Simulation summary

Within r²SCAN, RuP4 (P41212) (temperature: 300) is found to have a κ_L along c at 300 K (r2SCAN-BTE) of 15.14 W/m·K.
Within r2SCAN+DMFT at 600 K with a fixed double counting, paramagnetic, with an assumed rate for phonons, Co2TaSn (Fm-3m) (double counting: fixed, bands: r2scan, kelvin: 600) (remark: with mostly assumed scattering) is found to have a DMFT resistivity at 600 K of 103 μΩ·cm.
3C-carborundum (F-43m) was studied in full matrix elements in PBEsol, on HSE06's bands, where its μ_e from full e–ph matrix elements equals 2300 cm²/(V s).
Within Boltzmann transport at a constant relaxation time (r2SCAN's bands fitted to HSE06's, with spin-orbit coupling), intermetallic Sr7Sn2Bi2 (R-3m) (temperature: 900, bands: hse06) is found to have an intrinsic (undoped) thermoelectric power at 900 K of -400 uV/K.